DFT results

r²SCAN, from the elastic constants predicts that Sr2CaH6 (Pnma, No. 62) has a polycrystalline P-wave velocity VP of 5.17 km s⁻¹, a polycrystalline transverse sound velocity of 3.08 km s⁻¹ and a Debye temperature θD calculated from elastic constants of 423 K.
r²SCAN, from the elastic constants gives Al2WO6 (P-31m, No. 162) a polycrystalline P-wave velocity VP of 8.87 km s⁻¹, a polycrystalline transverse sound velocity of 5.32 km s⁻¹ and a Debye temperature θD calculated from elastic constants of 829 K.